Simulation summary

CCSD(T)//PBE0-D3(BJ) gives the gas-phase reaction MnCp(CO)2(NMe3) → MnCp(CO)2 + NMe3 (remark: a ground state's spin is unsure) a bond dissociation energy at 298 K (as an enthalpy) of 154.1 kJ/mol.

CCSD(T)//ωB97X-D3(BJ) predicts that the gas-phase ion-pair formation e⁻ + SiH2(tBu) → SiH(tBu)⁺ + H⁻ + e⁻ (remark: not checked against measurements) has a thermodynamic threshold (T = 0 K) of 10.04 eV.

r2SCAN+rVV10 predicts that an O atom (in ClMoO2; bonded to Mo; accepting an H bond from O; one of 2 alike) of reacted MoO2Cl2 (split into ClMoO2 (on O) and Cl (on Ga)) on a-InGaZnO₄ with OH coverage of 6.9 nm⁻² (coverage 0.86 per nm²) (remark: one small patch, and a learned potential made the glass; the surface is metastable, as it has a lower form; other products may be lower) has a bond distance R(O–Mo) of 1.71 Å, a H···A distance as acceptor A in O–H···A of 1.88 Å and a vertical distance above the highest heavy atom of the adsorbate-free surface of -0.2 Å.

r²SCAN gives an O vacancy holding one H in amorphous In2O3 (charge -1, with H bonded to In at 1.75 Å, and 2.56 Å from the nearest O) (remark: a learned potential made the glass; this method's wavenumbers just missed their lab check) a highest harmonic wavenumber of H of 1655 1/cm and a net Bader charge of H of -0.35 e.

r²SCAN gives the Σ77 (645)[11-2] symmetric tilt grain boundary in diamond-cubic Si (remark: not checked against measurements) an energy per unit area to cleave the defect-free crystal along the boundary planes of 3.29 J m-2.

HISS predicts that an O vacancy that has trapped two H in amorphous In–Ga–Zn oxide of composition In:Ga:Zn = 3:1:1 (remark: a learned potential made the glass; not checked against measurements) has a spread (1σ) over sites in the reaction energy per H of H₂ gas filling the vacancy, with charge 0 empty and 0 filled and the Fermi energy at the CBM of 0.24 eV and a spread (1σ) over sites in the reaction energy per H of H₂ gas filling the vacancy, with charge +2 empty and 0 filled and the Fermi energy at the CBM of 0.39 eV.

HSE06 gives Sb on Al's site in α-Al2O3 (R-3c) (charge -1, spin 1/2, about C3 symmetry, nucleus: Sb with 3 O at 2.08 Å, part of the defect and with the most spin) (remark: the isotropic part lacks core polarization) an A_iso(¹²¹Sb) of -422 MHz and an axial hyperfine parameter b of ¹²¹Sb (A∥ = A_iso + 2b) of 674 MHz.

rev-vdW-DF2 gives the reaction Sc(acac)2* + H* → Sc(acac)* + Hacac* on Sc/Si-terminated ScSi(010) (axes c < a < b) (Hacac: acetylacetone (enol), acac: acetylacetonate) (remark: the program warned about an electronic state; the saddle is only one stage's, and another may be higher; DFT didn't follow the whole path) a r(Sc···O) of the scissile bond in the transition structure of 2.08 Å, an O···H distance in the TS geometry (bond making) of 1.21 Å, a modulus of the imaginary harmonic frequency of the transition structure on a rigid slab of 1270 1/cm, a Q_ads^TS (Bader, net) of -2.01 e and a zero-point energy correction to the forward activation energy of -0.10 eV.

r2SCAN+rVV10 gives polar orthorhombic (Pca21) HfO₂ ((011) film at 0% biaxial strain, uniform polarization reversal through the tetragonal structure) a mean anion travel with respect to the cation sublattice of 0.572 Å and a path-averaged effective charge of an anion of -1.95 e.

r2SCAN+rVV10 gives antipolar orthorhombic (Pbca) ZrO2 with Y on 6.25% of the cation sites and Nb on 6.25% of the cation sites (stress-free, one quasi-random Zr28Y2Nb2O64 cell) a cell volume normalized per cation site of 33.76 Å³.

optB88-vdW//rev-vdW-DF2 gives CH₃N(CH₃)CH₂C(CH₃)O adsorbed on Ni-terminated δ-Ni₂Si(100) (axes b < a < c) (remark: the same calculation in rev-vdW-DF2 missed its lab check) an adsorption energy ΔE_ads (exothermic negative) of -2.06 eV and a formation energy with CH₄(g), H₂O(g), NH₃(g) and H₂(g) as reference species of 3.28 eV.

transition-state theory on HSE06-D3(BJ)//r2SCAN+rVV10 predicts that the etch step (*NH)(*O)2SiF + CH3F(g) → (*O)2SiF2···*NH(CH3) (CH3F adding across the Si-N back bond; NH in place of one of the site's O neighbours) on α-cristobalite SiO2(101) with 4.9 single silanols per nm² (1.63 nm² cell) (remark: r2SCAN+rVV10 missed its lab check on barriers) has a common logarithm of the reaction frequency per free site in s⁻¹ at 25 °C, gas supplied at 1 Torr of -41.3, a common logarithm of the reaction frequency per free site in s⁻¹ at 250 °C, gas supplied at 1 Torr of -22.9, a common logarithm of the reaction frequency per free site in s⁻¹ at 600 °C, gas supplied at 1 Torr of -12.9, a log10(k/s⁻¹) from the adsorbed state at 25 °C of -35.6, a log10(k/s⁻¹) from the adsorbed state at 250 °C of -15.4 and a log10(k/s⁻¹) from the adsorbed state at 600 °C of -4.6.

rev-vdW-DF2 predicts that an ordered monolayer of the carboxylic acid C7H6O2 (R-COOH → RCOO* + ½ H2, R = phenyl) on bare Cu(111) (5.21 molecules per nm², 2 per cell) (remark: this kind of calculation missed its lab check; such changes were mostly too negative) has a WF shift vs. uncoated substrate of -1.67 eV.

LDA on PBEsol geometries gives a random distribution of Si on the Ta sublattice of tantalum (Im-3m) (12.0 per 100 lattice sites) a g(E_F), electronic density of states per atom at the Fermi level of 0.93 states/(eV atom).

ωB97M-V//r2SCAN+rVV10 predicts that the reaction GaCl(g) + H* → GaHCl* (insertion in a surface bond) at a surface Ga atom on H-covered GaN(0001) (H on three top atoms in four, 1.05 nm² cell) (remark: not checked against measurements) has a transition-state energy relative to the adsorbed state of 2.16 eV, an apparent activation energy (TS relative to the separated reactants) of 0.44 eV and an activation energy for the back reaction of 2.08 eV.

r2SCAN with HSE06 band edges gives a Niᵢ center in gallium phosphide (in the growth that favours it most, with chemical potentials relative to the elements of -0.46 eV for Ni) (remark: a lower state may be missing; not checked against measurements) a formation energy at the VBM for charge state +2 of 1.56 eV, a formation energy at the VBM for charge state +1 of 1.39 eV, a formation energy at the VBM for charge state 0 of 1.86 eV, a formation energy at the VBM for charge state -2 of 7.34 eV and a defect formation energy E^f for a mid-gap Fermi level of 1.86 eV.

PBE0-D3(BJ)/SMD//B3LYP-D4 predicts that SiH₃-H oxidation at the Si-H bond (oxidant: AcOOH, solvent: water) (3 further explicit waters, etchant at 1 mol/L, one-step oxidation) (remark: this method missed its lab check; the change with temperature is unreliable) has a log10 of the pseudo-first-order Eyring rate constant per bond in s⁻¹ at 80 °C and 1 mol/L etchant of -5.9.

HSE06 predicts that O interstitial in a TiN(001)/amorphous SiO₂/TiN(001) stack with 1.7 additional O per nm² (2.0 Å from the electrode's outer plane at interface 1, 8.6×10¹³ per cm²) (remark: one site in one model; not checked against measurements) has a formation energy with the electron reservoir at the electrode Fermi level and O₂ molecules as the atomic reservoir of -3.89 eV.

r²SCAN predicts that an O atom (neighbours Ga at 1.97 Å (which has 5 O), Ga at 2.01 Å (4 O), Zn at 2.03 Å (5 O), In at 2.14 Å (6 O); 2.66 Å from the defect) at an O vacancy (charge +1; the missing O was bonded to 1 In and 2 Ga; nearest metals Ga at 1.8 Å, Ga at 1.8 Å, In at 2.5 Å, Ga at 3.0 Å and Zn at 3.2 Å) in non-crystalline In–Ga–Zn oxide with [In]:[Ga]:[Zn] = 1:3:2 (remark: not checked against measurements; a learned potential made the glass; this form is never the stable one in HSE06) has an A_iso(¹⁷O) of -34.6 MHz, a ¹⁷O hyperfine principal value (smallest in magnitude) of -24.7 MHz, a principal value of A(¹⁷O) with the second-largest magnitude of -24.8 MHz and a largest-magnitude principal value of the ¹⁷O hyperfine tensor of -54.2 MHz.

r²SCAN predicts that vacancy-compensated Ca-doped Pca2₁ ZrO₂, Ca on 3.12% of cation sites and vacancies on 1.56% of O sites ((111) film at -2% biaxial strain, one quasi-random Zr31CaO63 cell, single domain, axis 1 the long one and 3 along the polarization as counted from fluorite) (remark: not checked against measurements) has a piezoelectric modulus e33 of -1.81 C/m², a piezoelectric modulus e31 of -1.15 C/m², a piezoelectric modulus e32 of -2.03 C/m², a piezoelectric modulus e15 of -0.15 C/m² and a piezoelectric modulus e24 of 0.72 C/m².

harmonic transition-state theory on rev-vdW-DF2 predicts that the reaction Ru(EtCp)(dmpd)* + H* → Ru(EtCp)* + Hdmpd* on Ru(10-15) (Hdmpd: 2,4-dimethyl-1,3-pentadiene, dmpd: 2,4-dimethylpentadienyl) (remark: this method missed its lab check on barriers; the barrier may be far too high, as the path may not begin at the reactant's lowest pose; only an estimate, as no saddle converged) has a log10 of the forward reaction rate per site in s⁻¹ at unit coverages and 200 °C of -4.5, a log10 of the forward reaction rate per site in s⁻¹ at unit coverages and 300 °C of -1.4, a log10 of the forward reaction rate per site in s⁻¹ at unit coverages and 400 °C of 0.7 and a lg(k_rev/s⁻¹) at 300 °C, site-normalised, unit coverages of -16.3.

a mean-field microkinetic model on RPBE//rev-vdW-DF2 (worse than guessing on published processes) gives thermal ALD of CoSi2 on Si-terminated CoSi2(111) from Co(acac)3, then SiH2Cl2 (doses: 10 Pa for 2 s then 100 Pa for 10 s, with 5 s purges, acac: acetylacetonate) (remark: this model missed its lab check; growth from the precursor alone may be false; the model has no sink for the precursor's carbon, so any that stays limits growth; saturation is unsure, as dense layers rebuild the surface; no growth of CoSi2; that may be false, as this functional puts deposition too far uphill) a net Co GPC at 400 °C of 0.00 atoms/nm² and a net Si GPC at 400 °C of 0.00 atoms/nm².

HSE06 gives polar orthorhombic (Pca21) HfO2 with Al on 12.5% of the cation sites and compensating vacancies on 3.12% of the O sites (stress-free, one quasi-random Hf28Al4O62 cell, single domain, axis 1 the long one and 3 along the polarization as counted from fluorite) (remark: not checked against measurements; a more distorted form of the stress-free polar phase is lower) a thin-film piezoelectric coefficient d33,f along c, substrate-clamped of -6.95 pm/V.

r2SCAN+rVV10 on rescaled rev-vdW-DF2 geometries predicts that outward diffusion of O at the Al/Co-terminated CoAl(110) surface (the most weakly bound atom of an adsorbed layer of 10.3 O atoms/nm² (7 per cell), with the others left on the surface, from its most stable site up to 2.15 Å deep to that on the surface) (remark: not checked against measurements; the slab may have a lower magnetic state; metastable, as a structure with another adatom moved lies lower; magnetic, but relaxed without spin) has an effective barrier for the overall process, ZPE not included of 0.18 eV.

LAK + Boltzmann transport with a constant relaxation time gives Ga₄Ni₄Ca₃ (I-43m) (r2SCAN structure) (remark: the same calculation in r2SCAN missed its lab check on Hall coefficients for a constant mean free path) a weak-field ordinary Hall coefficient at 295 K of -2.76 ×10⁻¹⁰ m³/C.

PBE0-D3(BJ)/SMD//B3LYP-D4 gives the aqueous cleavage of the Si-C bond of Si(OH)3-CH2SiH3 (a cluster model of SiC or SiCO) by water (3 further explicit waters, in pure water, associative path) (remark: this method missed its lab check; in ωB97M-V/SMD it lies below a neighboring minimum, so is no barrier from that side) a Gibbs activation energy ΔG‡ of TS1 measured from the separate reactants (2 H transfers with formation of the Si-O bond, 25 °C) of 101.8 kJ/mol.

HISS gives missing oxygen atom in amorphous Ga-Zn oxide with an Ga-to-Zn atomic ratio of 5:1 (174-atom sample no. 7) (remark: a learned potential made the glass; not checked against measurements) a +2/0 transition level depth below the conduction band edge, from the global-minimum site of each charge state of 0.67 eV.

r²SCAN gives a Re_Zr center in monoclinic zirconia (P2₁/c) (net spin 2 μB at charge +1 and 3 μB at charge 0) a ΔQ in the one-dimensional configuration coordinate diagram (+1/0) of 4.03 amu^½ Å and a largest atomic displacement between the +1 and 0 charge states of 0.41 Å.

r²SCAN gives a Ge dangling bond (backed by two Ge and one O) with added OH near the interface of SiO2 on Ge(001) (0.6 Å into the Ge from interface 1) (remark: one site in one model; this method missed its lab check) an equilibrium O-H bond length, charge state 0 of 0.972 Å, an oxygen–hydrogen harmonic stretching wavenumber, charge state 0 of 3612 1/cm, an anharmonic ν̃(O–H) stretch, charge state 0 of 3404 1/cm, a harmonic O-D bond-stretching wavenumber, charge state q = 0 of 2630 1/cm and an anharmonic O-D stretching frequency, charge state 0 of 2519 1/cm.

rev-vdW-DF2 predicts that the band of the symmetric Mo-O stretch of O bonded to Mo (one mode per cell) at the reacting site after the step O-H* + MoO2Cl2 → O-MoO2Cl* + HCl on hydroxylated MgO(111), with 13.1 bridging OH per nm² (0.9 nm² cell) (remark: not checked against measurements; the product may have lower forms) has a surface-normal component of the infrared intensity per cell of 18 km/mol.

r2SCAN+rVV10 gives the V(001)/P4mm-KNbO₃(001)/V(001) junction in short circuit (17 cation planes thick, ending in NbO2, bcc V strained to fit the film, abrupt single-domain model, planes counted from the interface that the polarization points away from) (remark: not checked against measurements; the electrode is strained by up to 5.8%) a cation ⟨q_Bader⟩ in cation layer 13 of 2.86 e, a cation ⟨q_Bader⟩ in cation layer 14 of 0.83 e, a cation ⟨q_Bader⟩ in cation layer 15 of 2.84 e, a cation ⟨q_Bader⟩ in cation layer 16 of 0.84 e and a cation ⟨q_Bader⟩ in cation layer 17 of 2.02 e.

r²SCAN predicts that an In atom (bonded to 5 O; to 6 O without the defect; 2.83 Å from the defect) at an O vacancy holding two H (charge +2; as one H on metal and a hydroxyl; the missing O was bonded to 3 In and 1 Zn; nearest metals In at 1.9 Å, In at 2.3 Å, Zn at 2.6 Å, In at 2.8 Å and In at 3.4 Å) in non-crystalline In–Ga–Zn oxide with [In]:[Ga]:[Zn] = 10:1:1 (remark: such values missed their lab check, which had only other elements; a learned potential made the glass) has a ¹¹⁵In quadrupolar coupling constant C_Q of -301 MHz and a η_Q of 0.34.